Relaxed structures from a DFT study of CH3CHCHC adsorbed on Al/Ru-terminated RuAl(110)

They can include metastable forms and reference structures, such as a clean host or a free molecule. Learned potentials proposed many of the starting structures, and made any amorphous part.

A slab (Al32C4H5Ru32), relaxed in rev-vdW-DF2 with the first 32 atoms held:
73
Lattice="10.3674 0 0 -3.4558 9.7744 0 0 0 25" pbc="T T F"
Ru 0.864 1.222 6
Al 3.456 1.222 6
Ru 6.048 1.222 6
Al 8.639 1.222 6
Al 0 3.665 6
Ru 2.592 3.665 6
Al 5.184 3.665 6
Ru 7.776 3.665 6
Ru -0.864 6.109 6
Al 1.728 6.109 6
Ru 4.32 6.109 6
Al 6.912 6.109 6
Al -1.728 8.553 6
Ru 0.864 8.553 6
Al 3.456 8.553 6
Ru 6.048 8.553 6
Al 0 0 8.116
Ru 2.592 0 8.116
Al 5.184 0 8.116
Ru 7.776 0 8.116
Ru -0.864 2.444 8.116
Al 1.728 2.444 8.116
Ru 4.32 2.444 8.116
Al 6.912 2.444 8.116
Al -1.728 4.887 8.116
Ru 0.864 4.887 8.116
Al 3.456 4.887 8.116
Ru 6.048 4.887 8.116
Ru -2.592 7.331 8.116
Al 0 7.331 8.116
Ru 2.592 7.331 8.116
Al 5.184 7.331 8.116
Al 6.928 6.132 10.143
Ru 0.866 1.216 10.208
Al 3.451 1.218 10.219
Ru 6.036 1.238 10.227
Al 8.642 1.224 10.204
Al 0.002 3.66 10.222
Ru 2.609 3.658 10.226
Al 5.183 3.663 10.229
Ru 7.763 3.676 10.236
Ru -0.86 6.101 10.207
Al 1.727 6.112 10.201
Ru 4.337 6.106 10.217
Al -1.737 8.543 10.229
Ru 0.853 8.55 10.202
Al 3.447 8.552 10.219
Ru 6.038 8.555 10.207
Ru 7.796 0.013 12.301
Al 6.952 2.431 12.329
Ru 9.518 2.392 12.309
Al 1.708 2.465 12.339
Ru 0.883 4.913 12.304
Al 3.442 4.923 12.29
Ru 7.697 7.226 12.297
Al -0.066 7.335 12.343
Ru 2.541 7.322 12.307
Al -3.429 9.714 12.345
Ru -0.871 9.768 12.301
Al 1.751 9.75 12.308
Al -1.658 4.834 12.36
Ru 6.095 4.937 12.402
Al 5.108 7.359 12.36
Ru 4.299 2.399 12.513
C 5.357 3.727 13.643
C 4.521 3.111 14.612
H 5.489 1.197 14.733
C 4.517 1.699 14.739
H 3.215 0.002 15.078
H 3.748 3.708 15.117
C 3.429 0.998 15.505
H 2.493 1.575 15.5
H 3.735 0.835 16.554

A slab (Al32C4H5Ru32), relaxed in rev-vdW-DF2 with the first 32 atoms held:
73
Lattice="10.3674 0 0 -3.4558 9.7744 0 0 0 25" pbc="T T F"
Ru 0.864 1.222 6
Al 3.456 1.222 6
Ru 6.048 1.222 6
Al 8.639 1.222 6
Al 0 3.665 6
Ru 2.592 3.665 6
Al 5.184 3.665 6
Ru 7.776 3.665 6
Ru -0.864 6.109 6
Al 1.728 6.109 6
Ru 4.32 6.109 6
Al 6.912 6.109 6
Al -1.728 8.553 6
Ru 0.864 8.553 6
Al 3.456 8.553 6
Ru 6.048 8.553 6
Al 0 0 8.116
Ru 2.592 0 8.116
Al 5.184 0 8.116
Ru 7.776 0 8.116
Ru -0.864 2.444 8.116
Al 1.728 2.444 8.116
Ru 4.32 2.444 8.116
Al 6.912 2.444 8.116
Al -1.728 4.887 8.116
Ru 0.864 4.887 8.116
Al 3.456 4.887 8.116
Ru 6.048 4.887 8.116
Ru -2.592 7.331 8.116
Al 0 7.331 8.116
Ru 2.592 7.331 8.116
Al 5.184 7.331 8.116
Al 3.44 8.529 10.143
Ru 0.845 1.227 10.227
Al 3.454 1.231 10.219
Ru 6.056 1.206 10.217
Al 8.642 1.224 10.23
Al 0.002 3.671 10.219
Ru 2.591 3.676 10.202
Al 5.181 3.665 10.202
Ru 7.788 3.652 10.226
Ru -0.858 6.109 10.208
Al 1.734 6.121 10.229
Ru 4.329 6.108 10.207
Al 6.917 6.109 10.222
Al -1.729 8.55 10.204
Ru 0.859 8.561 10.207
Ru 6.033 8.561 10.236
Al 1.759 2.43 12.308
Al 6.875 2.444 12.291
Ru 4.312 2.494 12.307
Ru 0.868 4.896 12.301
Al 3.43 4.948 12.343
Ru 6.03 4.86 12.304
Al 8.613 4.898 12.34
Ru -2.538 7.334 12.309
Al 0.066 7.325 12.345
Ru 2.664 7.44 12.297
Al -3.429 9.74 12.329
Ru -0.869 9.751 12.3
Al 5.133 0.062 12.36
Al 5.257 7.282 12.36
Ru 4.29 9.712 12.402
Ru -0.828 2.478 12.514
C 8.649 1.031 13.643
C 8.95 2.024 14.612
H 0.712 1.757 14.729
C -0.089 2.503 14.737
H 8.129 2.549 15.122
H 1.078 4.294 15.083
C 0.208 3.761 15.506
H -0.647 4.452 15.498
H 0.459 3.525 16.555

A slab (Al32C4H5Ru32), relaxed in rev-vdW-DF2 with the first 32 atoms held:
73
Lattice="10.3674 0 0 -3.4558 9.7744 0 0 0 25" pbc="T T F"
Ru 0.864 1.222 6
Al 3.456 1.222 6
Ru 6.048 1.222 6
Al 8.639 1.222 6
Al 0 3.665 6
Ru 2.592 3.665 6
Al 5.184 3.665 6
Ru 7.776 3.665 6
Ru -0.864 6.109 6
Al 1.728 6.109 6
Ru 4.32 6.109 6
Al 6.912 6.109 6
Al -1.728 8.553 6
Ru 0.864 8.553 6
Al 3.456 8.553 6
Ru 6.048 8.553 6
Al 0 0 8.116
Ru 2.592 0 8.116
Al 5.184 0 8.116
Ru 7.776 0 8.116
Ru -0.864 2.444 8.116
Al 1.728 2.444 8.116
Ru 4.32 2.444 8.116
Al 6.912 2.444 8.116
Al -1.728 4.887 8.116
Ru 0.864 4.887 8.116
Al 3.456 4.887 8.116
Ru 6.048 4.887 8.116
Ru -2.592 7.331 8.116
Al 0 7.331 8.116
Ru 2.592 7.331 8.116
Al 5.184 7.331 8.116
Ru 0.878 1.216 10.224
Al 3.453 1.218 10.239
Ru 6.043 1.234 10.218
Al 8.644 1.213 10.216
Al 0.001 3.673 10.205
Ru 2.61 3.661 10.224
Al 5.199 3.683 10.156
Ru 7.782 3.656 10.205
Ru -0.871 6.114 10.207
Al 1.722 6.106 10.219
Ru 4.313 6.11 10.209
Al 6.905 6.095 10.226
Al 3.459 8.55 10.206
Ru 6.049 8.54 10.203
Al -1.727 8.554 10.228
Ru 0.854 8.562 10.223
Al 10.35 0.003 12.321
Al 6.956 2.398 12.348
Ru -0.87 2.468 12.297
Al 1.7 2.492 12.286
Ru 5.977 4.792 12.299
Ru 0.818 4.899 12.309
Al 8.58 4.895 12.346
Al 0.002 7.342 12.33
Ru 2.605 7.33 12.303
Al 5.204 7.273 12.349
Ru 7.764 7.318 12.303
Al 1.789 9.748 12.279
Ru 4.343 9.728 12.303
Ru 4.352 2.455 12.427
Al 3.397 4.9 12.366
Ru 2.539 0.008 12.538
C 3.748 1.205 13.691
C 3.307 0.201 14.589
C 1.893 0.033 14.748
H -0.028 1.082 14.928
H 1.397 2.15 14.965
H 0.565 9.257 15.014
H -1.852 8.828 15.15
C 1.021 1.16 15.262
H 1.014 1.126 16.367

A slab (Al32C4H5Ru32), relaxed in rev-vdW-DF2 with the first 32 atoms held:
73
Lattice="10.3674 0 0 -3.4558 9.7744 0 0 0 25" pbc="T T F"
Ru 0.864 1.222 6
Al 3.456 1.222 6
Ru 6.048 1.222 6
Al 8.639 1.222 6
Al 0 3.665 6
Ru 2.592 3.665 6
Al 5.184 3.665 6
Ru 7.776 3.665 6
Ru -0.864 6.109 6
Al 1.728 6.109 6
Ru 4.32 6.109 6
Al 6.912 6.109 6
Al -1.728 8.553 6
Ru 0.864 8.553 6
Al 3.456 8.553 6
Ru 6.048 8.553 6
Al 0 0 8.116
Ru 2.592 0 8.116
Al 5.184 0 8.116
Ru 7.776 0 8.116
Ru -0.864 2.444 8.116
Al 1.728 2.444 8.116
Ru 4.32 2.444 8.116
Al 6.912 2.444 8.116
Al -1.728 4.887 8.116
Ru 0.864 4.887 8.116
Al 3.456 4.887 8.116
Ru 6.048 4.887 8.116
Ru -2.592 7.331 8.116
Al 0 7.331 8.116
Ru 2.592 7.331 8.116
Al 5.184 7.331 8.116
Al 5.167 3.642 10.143
Ru 0.875 1.225 10.202
Al 3.465 1.232 10.229
Ru 6.057 1.219 10.207
Al 8.649 1.222 10.219
Al 0 3.663 10.202
Ru 2.587 3.674 10.207
Ru 7.758 3.668 10.217
Ru -0.881 6.116 10.225
Al 1.726 6.114 10.222
Ru 4.333 6.098 10.237
Al 6.912 6.111 10.229
Ru 6.059 8.536 10.227
Al -1.723 8.556 10.219
Ru 0.862 8.558 10.208
Al 3.454 8.551 10.204
Ru 2.599 0.006 12.301
Al 10.344 0.025 12.308
Al 5.157 0.06 12.345
Al 1.794 2.439 12.343
Ru -0.814 2.454 12.307
Ru 4.398 2.547 12.297
Al -1.715 4.853 12.29
Ru 0.844 4.861 12.304
Al 0.02 7.309 12.339
Al 5.142 7.345 12.331
Ru 2.577 7.383 12.309
Ru 4.3 9.762 12.3
Al 6.987 2.417 12.36
Ru 6 4.839 12.401
Al 3.385 4.939 12.359
Ru -2.571 7.376 12.512
C 6.722 6.06 13.642
C 7.564 6.668 14.611
C -2.786 8.08 14.738
H 6.615 8.593 14.727
H -2.038 6.063 15.119
H -1.478 9.77 15.085
H -0.761 8.192 15.495
C -1.694 8.773 15.507
H -1.996 8.928 16.557

A slab (Al32C4H5Ru32), relaxed in rev-vdW-DF2 with the first 32 atoms held:
73
Lattice="10.3674 0 0 -3.4558 9.7744 0 0 0 25" pbc="T T F"
Ru 0.864 1.222 6
Al 3.456 1.222 6
Ru 6.048 1.222 6
Al 8.639 1.222 6
Al 0 3.665 6
Ru 2.592 3.665 6
Al 5.184 3.665 6
Ru 7.776 3.665 6
Ru -0.864 6.109 6
Al 1.728 6.109 6
Ru 4.32 6.109 6
Al 6.912 6.109 6
Al -1.728 8.553 6
Ru 0.864 8.553 6
Al 3.456 8.553 6
Ru 6.048 8.553 6
Al 0 0 8.116
Ru 2.592 0 8.116
Al 5.184 0 8.116
Ru 7.776 0 8.116
Ru -0.864 2.444 8.116
Al 1.728 2.444 8.116
Ru 4.32 2.444 8.116
Al 6.912 2.444 8.116
Al -1.728 4.887 8.116
Ru 0.864 4.887 8.116
Al 3.456 4.887 8.116
Ru 6.048 4.887 8.116
Ru -2.592 7.331 8.116
Al 0 7.331 8.116
Ru 2.592 7.331 8.116
Al 5.184 7.331 8.116
Ru 0.852 1.223 10.226
Al 3.455 1.222 10.221
Ru 6.058 1.218 10.229
Al 8.639 1.223 10.223
Al 0.015 3.687 10.173
Ru 2.597 3.663 10.204
Al 5.181 3.667 10.21
Ru 7.781 3.657 10.226
Ru -0.867 6.113 10.204
Al 1.73 6.111 10.233
Ru 4.327 6.105 10.205
Al 6.913 6.11 10.221
Al -1.725 8.55 10.21
Al 3.438 8.528 10.161
Ru 0.858 8.558 10.206
Ru 6.041 8.562 10.223
Al 5.143 0.03 12.348
Al 1.756 2.419 12.342
Ru 4.313 2.474 12.31
Al 6.874 2.466 12.333
Ru 0.832 4.837 12.304
Al 3.417 4.923 12.338
Ru 6.026 4.88 12.312
Al 8.61 4.914 12.338
Ru -2.564 7.339 12.312
Al 0.047 7.305 12.342
Al 5.227 7.307 12.347
Ru 2.641 7.398 12.303
Al -3.428 9.747 12.327
Ru -0.868 9.751 12.311
Ru -0.861 2.461 12.384
Ru 4.305 9.75 12.376
C 8.553 1.266 13.587
C 8.62 1.328 15.033
H 7.864 3.28 15.27
H 8.988 0.422 15.535
C 8.242 2.388 15.782
C 8.282 2.427 17.27
H 8.909 3.265 17.62
H 8.676 1.494 17.695
H 7.276 2.603 17.684
